First-principles data

formula & system & theory & remark & ΔE$_B$(O 1s, initial state) with respect to the pristine-film O average [eV] & O 1s binding energy shift in the initial-state approximation, relative to the same atom without the defect [eV] \\
\hline
InGaZnO$_4$ (amorphous) & O atom (bonded to 1 In and 2 Ga; 2.57 Å from the defect) at an O vacancy (charge 0; the missing O was bonded to 3 In and 1 Ga; nearest metals In at 1.8 Å, In at 2.0 Å, In at 2.2 Å, Ga at 2.4 Å and Ga at 3.3 Å) & r2SCAN & not checked against measurements; a learned potential made the glass; with the core hole its sign may differ & 0.06 & 0.35 \\
a-In–Ga–Zn–O with cation ratio In:Ga:Zn = 1:1:2 & O atom (bonded to 2 In and 2 Zn; 3.91 Å from the defect) at an O vacancy holding one H (charge +1; as H on metal; the missing O was bonded to 1 In, 1 Ga and 2 Zn; nearest metals Zn at 1.6 Å, In at 2.0 Å, Ga at 2.5 Å, Zn at 3.1 Å and Zn at 3.3 Å) & r2SCAN & not checked against measurements; a learned potential made the glass; includes a lasting rearrangement of the glass; without the cell's charged background, about 0.2 eV higher per unit of positive charge; with the core hole its sign may differ & 0.21 & 0.07 \\